Sc₄Ir₃Ni in I4/mmm, substitutional Co impurity at the Ir site (CoIr) (site 1 of 2), 1 of 12 replaced | GGA-PBEsol | substitution energy: 1.39 eV
zinc-blende gallium mononitride in F4̄3m, substitutional F impurity at the N site (FN), 1 of 16 replaced | OFR2 (remark: doubtful: it includes the strain energy of another functional's geometry) | substitution energy: 0.58 eV